Task: estimate the r2SCAN molecular dynamics result for the recoil ejection of Si from the surface of OH-terminated Si(111) (kick along the outward normal to the Si atom, which has 4 Si-Si bonds to the surface and lies 2.92 Å below the highest atom, 1.15 nm² cell at 0 K, one trajectory after a recoil of 13.62 eV).
Answer: force pulling the Si back (at 5.67 fs) 3.78 eV/Å, force pulling the Si back (at 11.76 fs) 3.93 eV/Å, force pulling the Si back (at 17.34 fs) 4.73 eV/Å, force pulling the Si back (at 25 fs) 2.49 eV/Å, force pulling the Si back (at 33.74 fs) 1.75 eV/Å and force pulling the Si back (at 42.36 fs) 2.29 eV/Å